DFT results

With PBE+U, we obtain for AgNiVO4 (Pnma) a formation energy from the elements of -1.61 eV per atom.
Calculations on CoPd3GeSi3 (Pm) with DFT (PBEsol) yield a formation energy from the elements of -0.54 eV per atom.
Calculations on Au3PdSn4 (P-3m1) with MACE-MPA-0 (machine-learned potential) yield a formation energy from the elements of -0.27 eV per atom.
Calculations on TiMoGe (R3m) with DFT-LDA (remark: doubtful: it includes the strain energy of another functional's geometry) yield a formation energy from the elements of 0.05 eV per atom.